Simulation summary

Compound & Space group & System & Method & Remark & Result \\
\hline
isolated Ti atom on a suspended pristine 1T-TiS$_2$ monolayer & - & - & HSE06+rVV10 on r2SCAN+rVV10 geometries & the same calculation in r2SCAN+rVV10 missed its lab check & binding energy at the global-minimum site with respect to the free atom, positive if bound 4.83 eV; transition-state energy relative to the isolated atom, for passage through the sheet -3.25 eV \\
gas-phase dissociation BEtCl2 → BEtCl + Cl & - & - & B2GP-PLYP-D3(BJ)//ωB97X-D3(BJ) & not checked against measurements & bond strength (BDE, 0 K) 5.15 eV \\
F⁻/ZrF$_4$(py) DEA channel (gas phase, ZrF$_3$(py) as the neutral fragment) & - & py: pyridine & r2SCAN-D4//ωB97X-D3(BJ) & not checked against measurements & thermochemical threshold at 0 K 3.06 eV \\
low-density a-InGaZnO$_4$ (ρ = 5.24 g/cm³) & - & O atom (neighbours Ga at 1.87 Å (which has 3 O), In at 2.11 Å (4 O), In at 2.22 Å (4 O); 2.26 Å from the defect) at an O vacancy holding one H (charge +1; as H on metal; the missing O was bonded to 1 In, 1 Ga and 1 Zn; nearest metals Ga at 1.6 Å, Zn at 2.1 Å, In at 2.5 Å, Zn at 3.0 Å and In at 3.6 Å) & HSE06 ΔSCF on r2SCAN geometries & not checked against measurements; a learned potential made the glass; without the cell's charged background, about 0.2 eV higher per unit of positive charge & ΔBE(O 1s) relative to the O mean in the defect-free film 0.29 eV \\
gaseous Rh(EtCp)(chd) & - & chd: 1,3-cyclohexadiene & PBE0-D3(BJ) & - & min. d(Rh-C) (central atom–ligand) 2.088 Å; longest Rh-C bond length, centre to ligand 2.269 Å; IAO net atomic charge on the central rhodium atom 0.69 e; QTAIM atomic charge q(Rh) at the central atom 0.47 e \\
splitting of SiH$_2$(OH)-Si(SiH$_3$)(GeH$_3$)$_2$ (a cluster standing in for SiGe) at its Si-Si bond by HF in water & - & associative attack at 1 molar etchant, with 3 more water molecules included explicitly & ωB97M-V/SMD//B3LYP-D4 & this method missed its lab check & electronic energy of the product complex relative to the isolated reactants -141.0 kJ mol⁻¹ \\
amorphous phase of In-Ga-Zn-O with 2:2:1 cation stoichiometry & - & In atom (bonded to 5 O; 3.82 Å from the defect) at interstitial H (charge -1; as H on metal; nearest metals Ga at 1.6 Å, Ga at 2.4 Å, Zn at 2.5 Å, Zn at 3.0 Å and In at 3.5 Å) & LAK on r2SCAN geometries & such values missed their lab check, which had only other elements; a learned potential made the glass; usually not the lowest form at this charge; includes a lasting rearrangement of the glass & ¹¹⁵In nuclear quadrupole coupling constant (C_Q) -196 MHz \\
LiRhIn2 & Fm-3m & - & r²SCAN & not checked against measurements & Li s-state weight in the summed PDOS at E$_F$ 1 %; percentage Li p character of the projected density of states at the Fermi level 1 %; Rh s-state weight in the summed PDOS at E$_F$ 2 %; percentage Rh p character of the projected density of states at the Fermi level 2 %; Rh d-orbital share of the PDOS at E$_F$ 39 %; In s-state weight in the summed PDOS at E$_F$ 6 % \\
reaction MoH2Cp2* + H* → MoHCp2* + H2* on Mo(111) & - & - & optB88-vdW//rev-vdW-DF2 & this method puts whole depositions too far uphill & ΔE$_{rxn}$ (species adsorbed separately) -0.66 eV \\
amorphous WO3 with 4.1 OH per nm² (a model of tungsten's native oxide) & - & reaction [C4H12NSi]H* + Hf(NMe2)4 → [C4H12NSi]Hf(NMe2)3* + HNMe2 (Hf(NMe2)4 = tetrakis(dimethylamido)hafnium) at a full inhibitor layer of bis(dimethylamino)dimethylsilane (bound by SiMe2(NMe2)2 + 2 H* → SiC4H13N* + C2H7N; 2.0 per nm²), less one molecule per cell,, 1.46 nm² cell, gas at 10 Pa & transition-state theory on r2SCAN+rVV10 & not checked against measurements; one patch of a glass that a learned potential made; with estimated vibrations & Arrhenius activation energy of the surface reaction starting from the adsorbed state at 250 °C 0.80 eV; log10 of the prefactor of the reaction from the adsorbed state in s⁻¹ at 250 °C 11.2; common logarithm of the forward reaction rate coefficient (per second, from the adsorbed state) at 250 °C 3.5; base-10 logarithm of the reverse rate coefficient in s⁻¹ at 250 °C 5.3; E$_a$,des of the gaseous product at 250 °C (Arrhenius) 0.63 eV; log10 of the product desorption prefactor in s⁻¹ (250 °C) 15.5 \\
interstitial O in amorphous Ga-Zn-O with an Ga/Zn atomic ratio of 5/1 & - & at a site where it rests at charge 0 as a peroxide ion, with O bonded to Ga at 1.84 Å, and O bonded to Ga at 1.87 Å, Ga at 1.93 Å, Fermi level at the conduction band minimum, against ½O2 & DD-PBE0 & a learned potential made the glass; not checked against measurements, and a related check on crystals missed; one site in one model & E$_{form}$, charge state 0 1.35 eV; E$_{form}$, charge state -2 -3.06 eV \\
amorphous Ga$_2$O$_3$ after uptake of one water molecule (molecular, or dissociative to give two OH) & - & at a site beside a void where it rests at charge 0 as two hydroxyls, with O bonded to Ga at 1.90 Å, Ga at 1.92 Å, and O bonded to Ga at 1.87 Å, Ga at 2.25 Å & HSE06 (relaxed in HSE06) & a learned potential made the glass; not checked against measurements, and a related check on crystals missed; one site in one model & energy change on splitting the molecule into two hydroxyl groups -0.27 eV \\